DFT results

We ran PBEsol on Al5As4P (I-4m2, No. 119) and found that its polycrystalline shear wave velocity is 3.432 km/s and its θ_D from the mean sound velocity is 403.8 K.
We ran LDA+U on YLuVAsO8 (I-4m2) and found that its bulk modulus B_0 is 156 GPa.
We ran PBEsol on Cu2Sr (Fd-3m, No. 227) and found that its frequency of the lowest Γ-point optical mode (negative values denote imaginary frequencies) is -31.54 cm-1.
When AsCs2H4P (Imm2, No. 44) is calculated with RPA@r2SCAN, the mixing enthalpy with respect to Amm2 CsH2As and Amm2 CsH2P is 3.132 meV per atom.
When Br6InMgRb (P312, No. 149) (lattice fixed to that of RbCdInBr6) is calculated with B3PW91, the theoretical band-gap energy is 4.24 eV.
When VPtO4 (I41md) is calculated with TASK (remark: not the ground state), the magnetic moment is 0.00 μ_B/atom.
When AuPt (Pmma, No. 51) is calculated with N12, the frequency of the lowest Γ-point optical mode (negative values denote imaginary frequencies) is 54.31 cm-1.
We ran PET-OMAD-S (machine-learned potential) on BeTe (Cmc2_1, No. 36) and found that its θ_D from the mean sound velocity is 329.5 K.